1. orthorhombic Ti5VIr6 intermetallic [Immm]: r2SCAN meta-GGA magnetization M 0.00 μB per atom
2. orthorhombic Fe2CoAl intermetallic [Pmmm]: r2SCAN meta-GGA magnetization M 1.57 μB per atom
3. LaCeO2Cl2 [P4mm]: r2SCAN+U magnetization M 0.17 μB per atom
4. tetragonal CoAgPO4 [I-4]: r2SCAN+U magnetization M 0.00 μB per atom
5. orthorhombic CaLaCr2O6 (calcium lanthanum chromium oxide) [Pmn2_1]: r2SCAN+U magnetization M 0.00 μB per atom
6. monoclinic Ag2TaF8 (silver tantalum fluoride) [C2/m]: r2SCAN+rVV10 magnetization M 0.09 μB per atom
7. monoclinic LiCeSn2Br8 (lithium cerium tin bromide) [P2/m]: r2SCAN+U magnetization M 0.08 μB per atom
8. LaScC [Pmmn]: r2SCAN+rVV10 magnetization M 0.00 μB per atom
9. Na4FeU3N8 [C2/m]: r2SCAN meta-GGA magnetization M 0.00 μB per atom
10. K3InNp2S6 [C2/m]: r2SCAN+rVV10 magnetization M 0.67 μB per atom
11. tetragonal K2AgNiCl6 (potassium silver nickel chloride) [I4/m]: r2SCAN+U magnetization M 0.10 μB per atom
12. tetragonal NbMnGa2 intermetallic [P4/mmm]: r2SCAN meta-GGA magnetization M 0.00 μB per atom
13. cubic Ra2MnZrO6 (radium manganese zirconium oxide) [Fm-3m]: r2SCAN+U magnetization M 0.00 μB per atom
14. LiCr2SbO6 [R3]: r2SCAN+U magnetization M 0.60 μB per atom
15. Ti2V2Ga3 [Cmmm]: r2SCAN meta-GGA magnetization M 0.03 μB per atom
16. USn2F8 [C2/m]: r2SCAN+rVV10 magnetization M 0.18 μB per atom
17. tetragonal CoNi2Al3 intermetallic [P4/mmm]: r2SCAN meta-GGA magnetization M 0.15 μB per atom
18. triclinic V4O13As2 [P1]: r2SCAN meta-GGA magnetization M 0.00 μB per atom
19. triclinic C10H8AgCuN5O8 [P-1]: r2SCAN+rVV10 magnetization M 0.03 μB per atom
20. monoclinic Y6Ag2C (yttrium silver carbide) [P2_1/c]: r2SCAN meta-GGA magnetization M 0.00 μB per atom
21. hexagonal UAuSi (uranium gold silicide) [P-6m2]: r2SCAN meta-GGA magnetization M 0.00 μB per atom
22. orthorhombic MgNi14Ir intermetallic [Amm2]: r2SCAN meta-GGA magnetization M 0.62 μB per atom
23. tetragonal Y4Ir intermetallic [I4/m]: r2SCAN meta-GGA magnetization M 0.00 μB per atom
24. monoclinic NaWF6 (sodium tungsten fluoride) [C2/m]: r2SCAN+U magnetization M 0.12 μB per atom
25. tetragonal V2Co9Zn intermetallic [P4/mmm]: r2SCAN meta-GGA magnetization M 0.73 μB per atom
26. cubic Ag2Pt2O7 (silver platinum oxide) [Fd-3m]: r2SCAN meta-GGA magnetization M 0.09 μB per atom
27. orthorhombic UICl2 [Cmcm]: r2SCAN+rVV10 magnetization M 0.75 μB per atom
28. monoclinic Ti6CuAl3 intermetallic [P2_1/m]: r2SCAN meta-GGA magnetization M 0.00 μB per atom
29. orthorhombic Rh5Pt6In intermetallic [Cmmm]: r2SCAN meta-GGA magnetization M 0.48 μB per atom
30. tetragonal LaFeGaAl2 intermetallic [P4/mmm]: r2SCAN meta-GGA magnetization M 0.00 μB per atom
31. 3R-FeAgO2: r2SCAN+U magnetization M 0.00 μB per atom
32. tetragonal TiNbFe2 intermetallic [P4/mmm]: r2SCAN meta-GGA magnetization M 0.34 μB per atom